Calculated properties

Compound  Space group  Case  Method  Remark  Result
amorphous SiOCN with 11% H (modelled as Si40O40N18C10H14)  -  reaction Si-N + HCl → Si-Cl + H-N of one molecule with one Si-N bond, at one 1.72 Å bond picked as typical, with the attacked Si bonded to 2 O and 2 N, and the leaving N to 3 Si at angles of 122° and 127° to the bond  PBE0-D3(BJ) on r²SCAN+rVV10 geometries  the same calculation in r2SCAN+rVV10 missed its lab check on reaction energies; the glass is a bond-switching model; the attacked bond doesn't fully break  reaction energy (from the free gas and the empty glass, negative if favourable) 1.24 eV
m-HfO$_2$  -  Sr on the Hf site (Sr$_{\mathrm{Hf}}$), total magnetic moment 1 μB for q = -1 and 0 μB for q = -2  r²SCAN  one charge is never the lowest (negative U); this method missed its lab check  transition level above valence band (-1/-2) 0.45 eV; transition level below conduction band (-1/-2) 4.14 eV
amorphous InZnO_x (In/Zn = 1/3)  -  O atom (bonded to 1 In and 3 Zn; 3.47 Å from the defect) at an O vacancy (charge 0; the missing O was bonded to 1 In and 3 Zn; nearest metals Zn at 1.7 Å, In at 1.9 Å, Zn at 2.1 Å, Zn at 2.4 Å and Zn at 3.2 Å)  HSE06 on r²SCAN geometries  such values missed their lab check; a learned potential made the glass; it may ionize in a larger cell  quadrupole coupling C_Q of ¹⁷O -2.81 MHz
bare amorphous InGaZnO4  -  surface Ga atom (bonded to 3 O; 2.5 Å below the adsorbate-free surface's top heavy atom) beside reacted Si2H6 (split into H3OSi (with O from the slab, with no bond to the surface) and SiH3 (on O)), coverage 0.86 per nm²  r²SCAN+rVV10  one small patch, and a learned potential made the glass; other products may be lower  shortest bond length Ga-O 1.85 Å; longest bond length Ga-O 1.92 Å
HfZrO4  Pc  N on O's site, polar orthorhombic phase, Hf and Zr in alternate (001) planes, charge +2, spin 1/2, on the O site with 2 Hf and 1 Zr at a mean 2.11 Å, about C1 symmetry, nucleus: O with 1 N at 1.38 Å, 2 Hf at 2.21 to 2.29 Å and 1 Zr at 2.45 Å, 1.38 Å from the atom with the most spin  r²SCAN on HSE06 geometries  -  quadrupole coupling eQVzz/h of ¹⁷O -11.2 MHz; net spin on the atom (in its Voronoi cell) 0.138 electrons
Lu-substituted wurtzite GaN (16.7% cation-site substitution)  -  film orientation (0001), -3% biaxial strain, Ga$_{40}$Lu$_8$N$_{48}$ simulation cell, one quasi-random structure  r²SCAN  not checked against measurements  longitudinal sound speed along c at open circuit 7.06 km/s
H-terminated Si(110) (apart from the reaction site)  -  band of the symmetric Ge-H stretch of GeH3 bonded to Si (one mode per cell) at the reacting site before the step GeH3* → GeH* + H2(g) (at two bonded surface atoms (Si-GeH3 and Si-H)), cell covering 1.3 square nanometres  PBEsol  -  harmonic wavenumber 2052 cm-1
the reaction SiH4* → SiH3* + H* on Mo(110) precovered with 8.9 Cl per nm²  -  1.12 nm² cell  RPBE//rev-vdW-DF2  an adsorbed state may be short-lived; it may split as it lands; the layer rearranges into a higher form than its reference, and a lower one may exist; the barrier may be far too high, as the top wasn't joined to the reactant; getting through the layer probably has a higher barrier; no saddle, as the path falls straight to the products; the reactant is unbound in this method, so this means little  energy of the proposed path's top above the adsorbed reactant 1.29 eV